First-principles data

the reaction CCHCHC(O)CCHCHC* → CCHCHCCCHCHC* + O* on Pt(111) by optB88-vdW//rev-vdW-DF2 (remark: the same calculation in rev-vdW-DF2 missed its lab check) → activation energy from the adsorbed reactant 1.21 eV
reaction Al(CH3)(Cp)* → Al(Cp)* + CH3* on Al/Cu-terminated η2-CuAl(001) (axes b < c < a) by rev-vdW-DF2 (remark: this method missed its lab check) → activation energy from the adsorbed reactant 0.39 eV